Formula & Symmetry & Functional & Result \\
\hline
Os5ZnB4 & P-6m2 & DFT (PBE) & heat of formation -0.13 eV atom⁻¹ \\
strontium chlorate & Fdd2, orthorhombic & r²SCAN+rVV10 & mean atomic volume 15.0 Å^3/atom \\